Computed values

ilmenite ZnSnO$_{3}$, +1% biaxial strain in the (0001) plane
functional: PET-OMat-S (machine-learned potential)
remark: without LO-TO splitting
highest zone-center phonon: 573 cm⁻¹

orthorhombic HfNbTi$_{2}$Si$_{4}$ (Pmmm)
functional: MACE-MPA-0 (machine-learned potential)
remark: without LO-TO splitting
highest zone-center phonon: 370 cm⁻¹

monoclinic MnNi$_{2}$CoB$_{2}$ (Cm)
functional: PET-OMat-S (machine-learned potential)
remark: without LO-TO splitting
highest zone-center phonon: 519 cm⁻¹

beta-SnS, +1.6% uniaxial strain along [001]
functional: rev-vdW-DF2
remark: without LO-TO splitting
highest zone-center phonon: 234 cm⁻¹

β-SnSe (Cmcm), -1% biaxial strain in the (010) plane
functional: rev-vdW-DF2
remark: without LO-TO splitting
highest zone-center phonon: 156 cm⁻¹

half-Heusler MnPdSb (F-43m)
functional: r²SCAN
remark: without LO-TO splitting
highest zone-center phonon: 188 cm⁻¹

cubic InBSBr$_{4}$ (F-43m)
functional: PBE
remark: without LO-TO splitting
highest zone-center phonon: 566 cm⁻¹

Ga5Al3N8 (P3m1)
functional: PBE
remark: without LO-TO splitting
highest zone-center phonon: 787 cm⁻¹

monoclinic LuGaO$_{3}$ (C2/m)
functional: SevenNet-0 (machine-learned potential)
remark: without LO-TO splitting
highest zone-center phonon: 687 cm⁻¹

cubic Li$_{3}$Bi
functional: PBE
remark: without LO-TO splitting
highest zone-center phonon: 309 cm⁻¹

LaNaO2 (R-3m)
functional: PBE
remark: without LO-TO splitting
highest zone-center phonon: 469 cm⁻¹

InGaNAs (P3m1)
functional: PBEsol
remark: without LO-TO splitting
highest zone-center phonon: 538 cm⁻¹

Pb2TiRuO6 (I4/m)
functional: MACE-MPA-0 (machine-learned potential)
remark: without LO-TO splitting
highest zone-center phonon: 705 cm⁻¹

trigonal Hg$_{2}$SSe (P3m1)
functional: PET-OMAD-S (machine-learned potential)
remark: without LO-TO splitting
highest zone-center phonon: 242 cm⁻¹

rhombohedral ScGa$_{2}$AlSe$_{6}$ (R3)
functional: MACE-MPA-0 (machine-learned potential)
remark: without LO-TO splitting
highest zone-center phonon: 251 cm⁻¹

BaZnSeTe (R3m)
functional: PET-OMat-S (machine-learned potential)
remark: without LO-TO splitting
highest zone-center phonon: 138 cm⁻¹